- MoW2Nb2 in I4/mmm, no. 139, +4.5% biaxial (001) strain at constant perpendicular cell length: PBE average DOS within approximately ±0.2 eV of the Fermi level 0.600 states/eV per atom, E_strained − E_unstrained 108.1 meV per atom, mean in-plane stress (negative in compression) 20.50 GPa